First-principles data

hybrid DFT (HSE06) gives ScTa₅ (space group P6̄2m) a theoretical E_gap of 0.00 eV.
DFT (PBEsol) gives LuCuNO (space group P4/mmm) an enthalpy of formation of -1.29 eV atom⁻¹.
PET-MAD-S 1.6 (machine-learned potential) predicts that RbAgSe (space group P4/nmm) has a mean atomic volume of 28.3 Å3/atom.
DFT (PBEsol) predicts that PbPO₂Br (space group I4mm) has a hole effective mass (harmonic mean over directions) of 0.787 mₑ.
hybrid DFT (HSE06) gives L12 Fe₃Ga ((001) biaxial strain, ε = -2%) a lowest zone-center optical phonon frequency (negative if imaginary) of 179.6 cm-1.
PET-OMat-S (machine-learned potential) gives MgCd₃S₂Se₂ (space group R3m) ((0001) biaxial strain, ε = +1%) (remark: without LO-TO splitting) a top zone-centre optical mode of 273 cm-1.
DFT (r2SCAN) predicts that TaWMo₂C₄ (space group P3m1) has a mean atomic volume of 10.6 Å3/atom.
DFT (PBEsol) gives TiMoSi₃C₅ (space group P3m1) ((0001) biaxial strain, ε = -1%) a density of electronic states g(E) within roughly 0.2 eV on either side of the Fermi level of 0.332 states/eV per atom, a strain energy of 3.255 meV/atom and an average in-plane normal stress (+ tensile, − compressive) of -4.617 GPa.